Calculated properties

Compound	Space group	Functional	Density of electronic states g(E) within roughly 0.2 eV on either side of the Fermi level [states/eV per atom]	Average band velocity magnitude at EF [10⁵ m/s]
TiNbC2	R-3m, #166	PBEsol	0.312	6.174